Calculated properties

As1 Ga1 H1 K1 (space group P3m1) by r²SCAN -> mean Bader basin volume V_Bader of K 21.3 Å^3, mean Bader basin volume V_Bader of Ga 17.2 Å^3, mean Bader basin volume V_Bader of As 35.0 Å^3, mean Bader basin volume V_Bader of H 11.2 Å^3
La2ZnInSe5 (space group Cmc21) by r²SCAN+rVV10 -> DOS at the Fermi level 0.37 per eV per atom
Sc-Fe-Rh compound Sc₃FeRh₄ (space group P4/mmm) by r²SCAN -> largest sphere-integrated spin magnetic moment 3.53 μ_B
C₇H₉ClN₄O₄S (space group P1̄) by r²SCAN+rVV10 -> convex hull distance ΔE_hull 526 meV atom⁻¹, cohesion energy 4.32 eV per atom, density 1.78 g/cm³